Relaxed structures from a DFT study of these cases:
- cleavage on the (100) plane of TiSi2 (Cmcm); C49 structure, axes a < c < b
- the (100) surface of TiSi2 (Cmcm); C49 structure, axes a < c < b, a cut that shares one atomic plane's atoms between the two sides, with 1 Ti and 1 Si per cell outermost on one side and 1 Ti and 3 Si per cell on the other

They can include metastable forms, forms that only their symmetry keeps from distorting, and reference structures, such as a clean host or a free molecule. Many lattices were held, and may come from another functional. Learned potentials proposed many of the starting structures, and made any amorphous part.

A slab (36 Si and 18 Ti atoms), relaxed in r2SCAN with the first 18 atoms held:
54
Lattice="3.5651 0 0 0 13.5238 0 0 0 26.6" pbc="T T F"
Si 0.891 0.787 11.539
Si 2.674 3.385 11.539
Ti 0.891 5.366 11.539
Ti 2.674 8.158 11.539
Si 0.891 10.139 11.539
Si 2.674 12.737 11.539
Ti 2.674 1.396 13.302
Si 0.891 3.377 13.302
Si 2.674 5.975 13.302
Si 0.891 7.549 13.302
Si 2.674 10.147 13.302
Ti 0.891 12.127 13.302
Si 0.891 0.787 15.065
Si 2.674 3.385 15.065
Ti 0.891 5.366 15.065
Ti 2.674 8.158 15.065
Si 0.891 10.139 15.065
Si 2.674 12.737 15.065
Si 2.674 5.997 6.108
Si 0.891 7.527 6.108
Si 0.891 3.381 6.262
Si 2.674 10.143 6.262
Ti 2.674 1.422 6.371
Ti 0.891 12.102 6.371
Si 2.674 3.437 7.947
Si 0.891 10.087 7.947
Si 0.891 0.798 7.996
Ti 0.891 5.403 8.04
Ti 2.674 8.12 8.04
Si 2.674 12.725 7.996
Ti 2.674 1.384 9.772
Si 0.891 3.378 9.758
Si 2.674 5.974 9.776
Si 0.891 7.55 9.776
Si 2.674 10.145 9.758
Ti 0.891 12.139 9.772
Ti 2.674 1.384 16.831
Si 0.891 3.378 16.845
Si 2.674 5.974 16.827
Si 0.891 7.55 16.827
Si 2.674 10.145 16.845
Ti 0.891 12.139 16.831
Si 0.891 0.798 18.608
Ti 0.891 5.403 18.563
Ti 2.674 8.12 18.563
Si 2.674 12.725 18.608
Si 2.674 3.437 18.656
Si 0.891 10.087 18.656
Ti 2.674 1.422 20.232
Ti 0.891 12.102 20.232
Si 0.891 3.381 20.342
Si 2.674 10.143 20.342
Si 2.674 5.997 20.495
Si 0.891 7.527 20.495

A slab (36 Si and 18 Ti atoms), relaxed in r2SCAN with the first 12 atoms held:
54
Lattice="3.5651 0 0 0 13.5238 0 0 0 28.4" pbc="T T F"
Ti 2.674 1.396 13.302
Si 0.891 3.377 13.302
Si 2.674 5.975 13.302
Si 0.891 7.549 13.302
Si 2.674 10.147 13.302
Ti 0.891 12.127 13.302
Si 0.891 0.787 15.065
Si 2.674 3.385 15.065
Ti 0.891 5.366 15.065
Ti 2.674 8.158 15.065
Si 0.891 10.139 15.065
Si 2.674 12.737 15.065
Si 2.674 5.801 6.1
Si 0.891 7.303 6.099
Si 0.891 3.388 6.313
Ti 2.674 1.478 6.466
Si 2.674 12.638 7.809
Si 0.891 0.672 8.016
Si 2.674 3.434 8.006
Ti 2.674 8.118 7.976
Si 0.891 10.158 7.999
Ti 0.891 5.396 8.089
Si 0.891 7.637 9.74
Si 2.674 10.155 9.694
Ti 2.674 1.376 9.784
Si 0.891 3.367 9.785
Si 2.674 6.047 9.787
Ti 0.891 12.131 9.77
Si 0.891 0.772 11.527
Si 2.674 3.393 11.523
Ti 0.891 5.387 11.543
Ti 2.674 8.16 11.546
Si 0.891 10.133 11.524
Si 2.674 12.721 11.519
Ti 2.674 1.379 16.845
Si 0.891 3.373 16.85
Si 2.674 5.979 16.83
Si 0.891 7.551 16.835
Si 2.674 10.152 16.832
Ti 0.891 12.131 16.827
Si 0.891 0.743 18.62
Si 2.674 3.4 18.595
Ti 0.891 5.391 18.585
Ti 2.674 8.147 18.578
Si 0.891 10.11 18.638
Si 2.674 12.682 18.617
Ti 2.674 1.408 20.275
Si 2.674 6.118 20.332
Ti 0.891 12.072 20.253
Si 0.891 3.322 20.418
Si 2.674 10.139 20.355
Si 0.891 7.692 20.538
Ti 0.891 5.329 21.89
Si 2.674 3.398 22.054

A slab (36 Si and 18 Ti atoms), relaxed in r2SCAN with the first 12 atoms held:
54
Lattice="3.5651 0 0 0 13.5238 0 0 0 28.4" pbc="T T F"
Ti 2.674 1.396 13.302
Si 0.891 3.377 13.302
Si 2.674 5.975 13.302
Si 0.891 7.549 13.302
Si 2.674 10.147 13.302
Ti 0.891 12.127 13.302
Si 0.891 0.787 15.065
Si 2.674 3.385 15.065
Ti 0.891 5.366 15.065
Ti 2.674 8.158 15.065
Si 0.891 10.139 15.065
Si 2.674 12.737 15.065
Si 0.891 3.34 6.28
Si 2.674 10.184 6.28
Ti 2.674 1.351 6.365
Ti 0.891 12.173 6.365
Si 2.674 3.395 7.915
Si 0.891 10.129 7.915
Si 0.891 0.809 8.03
Si 2.674 12.715 8.03
Ti 0.891 5.297 8.074
Ti 2.674 8.227 8.074
Si 2.674 5.975 9.727
Si 0.891 7.549 9.727
Ti 2.674 1.369 9.793
Si 0.891 3.355 9.759
Si 2.674 10.169 9.759
Ti 0.891 12.154 9.793
Si 2.674 3.387 11.52
Ti 0.891 5.369 11.516
Ti 2.674 8.155 11.516
Si 0.891 10.137 11.52
Si 0.891 0.78 11.553
Si 2.674 12.744 11.553
Ti 2.674 1.384 16.814
Si 0.891 3.372 16.849
Si 2.674 5.974 16.84
Si 0.891 7.55 16.84
Si 2.674 10.151 16.849
Ti 0.891 12.14 16.814
Si 0.891 0.799 18.586
Ti 0.891 5.387 18.576
Ti 2.674 8.137 18.576
Si 2.674 12.724 18.586
Si 2.674 3.411 18.663
Si 0.891 10.113 18.663
Ti 2.674 1.359 20.294
Si 0.891 3.388 20.336
Si 2.674 10.136 20.336
Ti 0.891 12.165 20.294
Si 2.674 6.007 20.506
Si 0.891 7.517 20.506
Si 0.891 0.708 22.231
Si 2.674 12.816 22.231

A slab (36 Si and 18 Ti atoms), relaxed in r2SCAN with the first 18 atoms held:
54
Lattice="3.5651 0 0 0 13.5238 0 0 0 26.6" pbc="T T F"
Si 0.892 0.788 11.538
Si 2.674 3.386 11.538
Ti 0.892 5.367 11.538
Ti 2.674 8.159 11.538
Si 0.892 10.14 11.538
Si 2.674 12.738 11.538
Ti 2.674 1.397 13.301
Si 0.892 3.378 13.301
Si 2.674 5.976 13.301
Si 0.892 7.55 13.301
Si 2.674 10.148 13.301
Ti 0.892 12.128 13.301
Si 0.892 0.788 15.064
Si 2.674 3.386 15.064
Ti 0.892 5.367 15.064
Ti 2.674 8.159 15.064
Si 0.892 10.14 15.064
Si 2.674 12.738 15.064
Si 2.674 8.089 5.229
Si 0.892 7.02 6.249
Si 2.674 10.246 6.162
Ti 2.674 1.413 6.344
Si 0.892 3.409 6.303
Ti 0.892 12.193 6.383
Si 2.674 3.412 7.943
Si 0.892 10.111 7.89
Si 0.892 0.857 8.002
Ti 2.674 8.162 8.005
Si 2.674 12.794 8.026
Ti 0.892 5.324 8.11
Si 2.674 10.151 9.742
Ti 2.674 1.377 9.789
Si 0.892 3.358 9.784
Si 2.674 6.02 9.769
Si 0.892 7.574 9.765
Ti 0.892 12.143 9.766
Ti 2.674 1.383 16.836
Si 2.674 5.952 16.838
Si 0.892 7.506 16.833
Si 2.674 10.168 16.819
Ti 0.892 12.149 16.813
Si 0.892 3.375 16.861
Ti 2.674 8.202 18.492
Si 0.892 0.732 18.576
Ti 0.892 5.363 18.597
Si 2.674 12.669 18.6
Si 2.674 3.415 18.712
Si 0.892 10.114 18.659
Ti 2.674 1.333 20.219
Si 2.674 10.117 20.3
Ti 0.892 12.112 20.259
Si 0.892 3.28 20.44
Si 2.674 6.506 20.353
Si 0.892 5.437 21.373

A slab (36 Si and 18 Ti atoms), relaxed in r2SCAN with the first 12 atoms held:
54
Lattice="3.5651 0 0 0 13.5238 0 0 0 28.4" pbc="T T F"
Ti 2.674 1.396 13.302
Si 0.891 3.377 13.302
Si 2.674 5.975 13.302
Si 0.891 7.549 13.302
Si 2.674 10.147 13.302
Ti 0.891 12.127 13.302
Si 0.891 0.787 15.065
Si 2.674 3.385 15.065
Ti 0.891 5.366 15.065
Ti 2.674 8.158 15.065
Si 0.891 10.139 15.065
Si 2.674 12.737 15.065
Si 0.891 5.366 5.245
Si 0.891 3.233 6.216
Si 2.674 6.431 6.26
Ti 2.674 1.351 6.481
Si 2.674 3.406 7.938
Si 2.674 12.551 7.855
Si 0.891 0.585 8.044
Ti 0.891 5.354 8.029
Si 0.891 10.148 8.038
Ti 2.674 8.204 8.057
Si 0.891 7.564 9.744
Si 2.674 10.176 9.74
Ti 2.674 1.373 9.766
Si 0.891 3.356 9.759
Si 2.674 5.99 9.767
Ti 0.891 12.131 9.807
Si 0.891 0.784 11.532
Si 2.674 3.387 11.508
Ti 0.891 5.378 11.533
Ti 2.674 8.151 11.533
Si 0.891 10.124 11.543
Si 2.674 12.732 11.538
Ti 2.674 1.381 16.841
Si 2.674 5.98 16.83
Si 0.891 7.553 16.834
Si 2.674 10.153 16.83
Ti 0.891 12.131 16.827
Si 0.891 3.375 16.851
Si 0.891 0.753 18.62
Si 2.674 3.402 18.594
Ti 0.891 5.395 18.584
Ti 2.674 8.147 18.577
Si 0.891 10.113 18.638
Si 2.674 12.689 18.616
Ti 2.674 1.413 20.272
Si 2.674 6.113 20.333
Si 2.674 10.146 20.349
Ti 0.891 12.079 20.251
Si 0.891 3.323 20.423
Si 0.891 7.688 20.537
Ti 0.891 5.334 21.898
Si 2.674 3.408 22.054

A slab (36 Si and 18 Ti atoms), relaxed in r2SCAN with the first 12 atoms held:
54
Lattice="3.5651 0 0 0 13.5238 0 0 0 28.4" pbc="T T F"
Ti 2.674 1.396 13.302
Si 0.891 3.377 13.302
Si 2.674 5.975 13.302
Si 0.891 7.549 13.302
Si 2.674 10.147 13.302
Ti 0.891 12.127 13.302
Si 0.891 0.787 15.065
Si 2.674 3.385 15.065
Ti 0.891 5.366 15.065
Ti 2.674 8.158 15.065
Si 0.891 10.139 15.065
Si 2.674 12.737 15.065
Si 0.891 3.331 6.279
Si 2.674 10.192 6.281
Ti 2.674 1.341 6.361
Ti 0.891 12.178 6.356
Si 2.674 3.389 7.911
Si 0.891 10.132 7.913
Si 0.891 0.809 8.027
Si 2.674 12.71 8.027
Ti 0.891 5.288 8.073
Ti 2.674 8.23 8.07
Si 2.674 5.975 9.723
Si 0.891 7.545 9.721
Ti 2.674 1.364 9.793
Si 0.891 3.349 9.757
Si 2.674 10.171 9.757
Ti 0.891 12.155 9.794
Si 2.674 3.383 11.518
Ti 0.891 5.367 11.511
Ti 2.674 8.159 11.511
Si 0.891 10.139 11.518
Si 0.891 0.779 11.55
Si 2.674 12.741 11.552
Ti 2.674 1.384 16.829
Si 2.674 5.955 16.828
Si 0.891 7.514 16.842
Si 2.674 10.156 16.829
Ti 0.891 12.133 16.809
Si 0.891 3.375 16.867
Ti 2.674 8.183 18.512
Si 0.891 0.712 18.56
Ti 0.891 5.371 18.58
Si 2.674 12.642 18.6
Si 2.674 3.418 18.723
Si 0.891 10.09 18.692
Ti 2.674 1.291 20.258
Si 2.674 6.419 20.339
Si 2.674 10.09 20.325
Ti 0.891 12.156 20.343
Si 0.891 3.286 20.439
Si 0.891 5.391 21.43
Si 0.891 0.801 22.167
Si 2.674 12.888 22.281

A slab (36 Si and 18 Ti atoms, net moment 2 μB), relaxed in r2SCAN with the first 12 atoms held:
54
Lattice="3.5651 0 0 0 13.5238 0 0 0 28.4" pbc="T T F"
Ti 2.674 1.396 13.302
Si 0.891 3.377 13.302
Si 2.674 5.975 13.302
Si 0.891 7.549 13.302
Si 2.674 10.147 13.302
Ti 0.891 12.127 13.302
Si 0.891 0.787 15.065
Si 2.674 3.385 15.065
Ti 0.891 5.366 15.065
Ti 2.674 8.158 15.065
Si 0.891 10.139 15.065
Si 2.674 12.737 15.065
Si 0.891 5.366 5.244
Si 0.891 3.233 6.22
Si 2.674 6.431 6.261
Ti 2.674 1.354 6.486
Si 2.674 3.409 7.941
Si 2.674 12.548 7.855
Si 0.891 0.583 8.045
Ti 0.891 5.356 8.029
Si 0.891 10.15 8.035
Ti 2.674 8.207 8.056
Si 0.891 7.571 9.744
Si 2.674 10.177 9.74
Ti 2.674 1.374 9.765
Si 0.891 3.358 9.76
Si 2.674 5.996 9.767
Ti 0.891 12.131 9.808
Si 0.891 0.786 11.532
Si 2.674 3.388 11.508
Ti 0.891 5.38 11.533
Ti 2.674 8.152 11.534
Si 0.891 10.125 11.542
Si 2.674 12.734 11.538
Ti 2.674 1.38 16.834
Si 0.891 3.375 16.848
Si 2.674 5.987 16.829
Si 0.891 7.56 16.841
Si 2.674 10.154 16.832
Ti 0.891 12.126 16.819
Si 0.891 0.743 18.605
Si 2.674 3.399 18.591
Ti 0.891 5.391 18.578
Ti 2.674 8.151 18.591
Si 0.891 10.123 18.643
Si 2.674 12.678 18.603
Ti 2.674 1.389 20.277
Si 2.674 6.094 20.335
Si 2.674 10.177 20.342
Ti 0.891 12.114 20.265
Si 0.891 3.326 20.399
Si 0.891 7.65 20.53
Ti 0.891 5.309 21.894
Si 2.674 3.383 22.046
